Calculated properties

| compound | system | functional | remark | 298 K reaction enthalpy [eV] |
|---|---|---|---|---|
| reaction 5 Ti(N(CH3)2)4(g) + 3 SiH3N(CH3)2(g) → Ti5Si3(s) + 23 CH3NCH2(g) + 16 H2(g) | - | ωB97M(2) with measured sublimation enthalpies and rev-vdW-DF2's formation energy of the solid | the same calculation in ωB97M-V missed its lab check | 26.39 |
| reaction Cu(hfac)(vtms)(g) + 2 Al(CH3)3(g) + 2 H2(g) → CuAl(s) + Al(hfac)(CH3)2(g) + vtms(g) + 4 CH4(g) | hfac: hexafluoroacetylacetonate, vtms: vinyltrimethylsilane, SiC5H12 | CCSD(T) with measured sublimation enthalpies and rev-vdW-DF2's formation energy of the solid | - | -4.44 |
| reaction Mo(C6H6)2(g) + 4 SiH2I2(g) → MoSi2(s) + 2 C6H6(g) + 2 SiI4(g) + 4 H2(g) | - | ωB97M-V with measured sublimation enthalpies and rev-vdW-DF2's formation energy of the solid | this method missed its lab check | -3.76 |
| reaction WCl5(g) + 5/2 HCOOH(g) → W(s) + 5/2 CO2(g) + 5 HCl(g) | - | ωB97M-V with measured sublimation enthalpies | this method missed its lab check | -0.46 |
| reaction 1/2 [CoCl2]2(g) + 22/3 SiH2Cl2(g) → CoSi2(s) + 2/3 SiCl4(g) + 14/3 SiHCl3(g) + 5 H2(g) | - | ωB97M(2) with measured sublimation enthalpies and rev-vdW-DF2's formation energy of the solid | the same calculation in ωB97M-V missed its lab check | -3.69 |
| reaction Al(CH3CH(CH2)CH3)3(g) + Ru(C6H6)(chd)(g) → RuAl(s) + 2 C6H6(g) + 3 CH3C(CH2)CH3(g) + 5/2 H2(g) | chd: 1,3-cyclohexadiene | ωB97M-V with measured sublimation enthalpies and rev-vdW-DF2's formation energy of the solid | this method missed its lab check | -0.60 |
| reaction 5/2 AlH3(N(CH3)3)(g) + 1/4 [CuCl]4(g) → CuAl2(s) + 1/2 AlHCl2(g) + 5/2 N(CH3)3(g) + 7/2 H2(g) | - | ωB97M-V with measured sublimation enthalpies and rev-vdW-DF2's formation energy of the solid | this method missed its lab check | -0.93 |
| reaction 3 Zn(C2H5)2(g) + MoOCl3(g) → Mo(s) + 3 Zn(C2H5)Cl(g) + 5/2 C2H4(g) + CO(g) + 5/2 H2(g) | - | CCSD(T) with measured sublimation enthalpies | - | -0.34 |
| reaction 1/2 [RuCl2(CO)3]2(g) + Zn(C2H5)2(g) → Ru(s) + ZnCl2(g) + C2H4(g) + C2H6(g) + 3 CO(g) | - | ωB97M-V with measured sublimation enthalpies | this method missed its lab check | 0.12 |
| reaction Ti(CH3)2Cp2(g) + 1/2 Si2Cl6(g) + 11/2 H2(g) → TiSi(s) + 6 C2H4(g) + 3 HCl(g) | - | ωB97M-V with measured sublimation enthalpies and rev-vdW-DF2's formation energy of the solid | this method missed its lab check | 2.81 |
| the reaction Cu(hfac)(vtms)(g) + 1/2 chd(g) → Cu(s) + Hhfac(g) + vtms(g) + 1/2 C6H6(g) | Hhfac: hexafluoroacetylacetone (enol), chd: 1,3-cyclohexadiene, hfac: hexafluoroacetylacetonate, vtms: vinyltrimethylsilane, SiC5H12 | ωB97M(2) with measured sublimation enthalpies | the same calculation in ωB97M-V missed its lab check | 0.26 |
| gas-to-solid reaction forming one TiSi2(s) from TiCl4(g) and 2 SiH3CH3(g), with 2 CH4(g) and 4 HCl(g) as by-products | - | ωB97M-V with measured sublimation enthalpies and rev-vdW-DF2's formation energy of the solid | this method missed its lab check | 1.31 |
| the reaction Pt(PF3)4(g) + 4 H2O2(g) → Pt(s) + 4 POF3(g) + 4 H2O(g) | - | CCSD(T) with measured sublimation enthalpies | - | -15.22 |
| reaction Ir(hfac)(CO)2(g) + 3 O3(g) + 9/2 H2(g) → Ir(s) + CF3CHO(g) + CO2(g) + 3 CO(g) + 3 O2(g) + CH4(g) + H2O(g) + 3 HF(g) | hfac: hexafluoroacetylacetonate | ωB97M(2) with measured sublimation enthalpies | the same calculation in ωB97M-V missed its lab check | -12.62 |
| reaction Ni(tmeda)Cl2(g) + 3 SiH3N(CH3)2(g) → NiSi2(s) + tmeda(g) + 3 CH3NCH2(g) + SiCl2(g) + 6 H2(g) | tmeda: tetramethylethylenediamine | CCSD(T) with measured sublimation enthalpies and rev-vdW-DF2's formation energy of the solid | - | 3.94 |
| reaction 2 Ni(iPr-dad)2(g) + 3 [Al(CH3)2Cl]2(g) → Ni2Al3(s) + 3/2 AlCl3(g) + 3/2 AlCl(g) + 12 CH3CCH(g) + 8 HCN(g) + 22 H2(g) | iPr-dad: 1,4-diisopropyl-1,4-diazabutadiene | ωB97M-V with measured sublimation enthalpies and rev-vdW-DF2's formation energy of the solid | this method missed its lab check | 42.10 |
| reaction Rh(hfac)(CO)2(g) + 17/2 H2(g) → Rh(s) + 4 CO(g) + 3 CH4(g) + 6 HF(g) | hfac: hexafluoroacetylacetonate | ωB97M(2) with measured sublimation enthalpies | the same calculation in ωB97M-V missed its lab check | -4.33 |
| reaction 9 Cu(P(CH3)3)(acac)(g) + 9 [Al(CH3)2Cl]2(g) → Cu9Al4(s) + 9 Al(acac)Cl2(g) + 5 Al(CH3)3(g) + 9 P(CH3)3(g) + 21 CH3(g) | acac: acetylacetonate | CCSD(T) with measured sublimation enthalpies and rev-vdW-DF2's formation energy of the solid | - | 26.59 |
| net deposition reaction 3 Al(CH3)3(gas) + NiCl2(gas) = NiAl(solid) + 2 Al(CH3)2Cl(gas) + 5 CH3(gas) | - | CCSD(T) with measured sublimation enthalpies and rev-vdW-DF2's formation energy of the solid | - | 3.52 |
| the reaction Sc(Me-amd)Cp2(g) + 3 [AlCl3]2(g) + 8 H2(g) → Al3Sc(s) + Al(Me-amd)Cl2(g) + 2 AlCp(g) + 16 HCl(g) | Me-amd: N,N'-dimethylacetamidinate | ωB97M(2) with measured sublimation enthalpies and rev-vdW-DF2's formation energy of the solid | the same calculation in ωB97M-V missed its lab check | 22.43 |
| reaction W(CO)6(g) + 2 SiH3CH3(g) → WSi2(s) + 6 CO(g) + 2 H2(g) + 2 CH4(g) | - | CCSD(T) with measured sublimation enthalpies and rev-vdW-DF2's formation energy of the solid | - | 0.82 |
| reaction Ni(iPr-amd)2(g) + 5 Al(CH3CH(CH2)CH3)3(g) → NiAl3(s) + 2 Al(CH3CH(CH2)CH3)2(iPr-amd)(g) + 11 CH3C(CH2)CH3(g) + 11/2 H2(g) | iPr-amd: N,N'-diisopropylacetamidinate | ωB97M-V with measured sublimation enthalpies and rev-vdW-DF2's formation energy of the solid | this method missed its lab check | 1.32 |